{"formula": "Zr3Se4Te2", "case": "two-dimensional structure", "xc": "rev-vdW-DF2", "heat of formation [eV atom⁻¹]": -1.2}
{"formula": "In7P5As2", "sg": "Imm2", "case": "Imm2 order with 29% unlike pairs", "xc": "PBE+D3", "heat of formation [eV atom⁻¹]": -0.3}
{"formula": "Hf3ZrN4", "sg": "Pm-3m", "xc": "MACE-MPA-0 (machine-learned potential)", "heat of formation [eV atom⁻¹]": -1.8}
{"formula": "Ti2AgLaO6", "sg": "P4/mmm", "xc": "DFT (PBE)", "heat of formation [eV atom⁻¹]": -2.7}
{"formula": "ordered AgSn0.5Si0.5", "sg": "Pmn2_1", "xc": "DFT (PBEsol)", "heat of formation [eV atom⁻¹]": 0.2}
{"formula": "TiRu3CN3", "sg": "P3m1", "xc": "PET-OMat-S (machine-learned potential)", "heat of formation [eV atom⁻¹]": 0.1}
{"formula": "Hf2Ti2C3N", "sg": "R3m", "xc": "PET-OMAD-S (machine-learned potential)", "heat of formation [eV atom⁻¹]": -1.2}
{"formula": "SnTiPb2O6", "sg": "Pmm2", "xc": "MS2", "remark": "doubtful: it includes the strain energy of another functional's geometry", "heat of formation [eV atom⁻¹]": -2.0}
{"formula": "TiMnO2Br2", "sg": "Pmm2", "xc": "DFT-LDA", "heat of formation [eV atom⁻¹]": -2.1}
{"formula": "Cd2Ca", "sg": "I4/mmm", "xc": "DFT-LDA", "heat of formation [eV atom⁻¹]": -0.3}
{"formula": "YbC6", "sg": "P63/mmc", "xc": "MACE-MPA-0 (machine-learned potential)", "heat of formation [eV atom⁻¹]": -0.2}
{"formula": "Al2Cu", "sg": "P4/mmm", "xc": "PET-MAD-S 1.6 (machine-learned potential)", "heat of formation [eV atom⁻¹]": 0.0, "observed": "Al2Cu (θ, I4/mcm): formation enthalpy -40.2 kJ/mol"}